{"compound": "InGa2PAs2", "space_group": "Imm2", "method": "PET-OMAD-S (machine-learned potential)", "volume [Å³/atom]": 23.5}
{"compound": "NbRuAl2", "space_group": "I-4m2", "method": "DFT (PBE)", "calculated bandgap energy [eV]": 0.00}
{"compound": "MgAu2TiGe2", "space_group": "R3m", "system": "Si substituting for Ge (10-fold site), 1 in 8", "method": "MACE-MPA-0+D3(BJ) (machine-learned potential)", "ΔE_sub [eV]": -0.01}
{"compound": "TiTaNbAl9", "space_group": "Fmm2", "system": "Zn on the Al site (next to 8 Al, 1 Nb, 1 Ta and 2 Ti), 1/27 substitution", "method": "PET-OMat-S (machine-learned potential)", "ΔE_sub [eV]": 0.37}